cubic GaZnRhIr (F4̄3m) was studied in r2SCAN meta-GGA, where its enthalpy of formation equals -0.5 eV/atom.
cubic Ir₇Rh (Fm3̄m) was studied in HSE06 hybrid DFT, where its enthalpy of formation equals 0.0 eV/atom.